Simulation summary

| Crystal | Space group | Case | experiment | Functional | Result |
|---|---|---|---|---|---|
| Cd1 I1 Mg1 P1 | P3m1, No. 156 | +1% biaxial strain in the (0001) plane | - | PBE+D3(BJ) | strain perpendicular to the (0001) plane -0.524 % |
| BN (boron nitride) | Fmm2, No. 42 | - | BN (hexagonal, P63/mmc): band gap = 6.4 eV (approximate) | GFN1-xTB (tight binding) | theoretical band-gap energy 3.79 eV |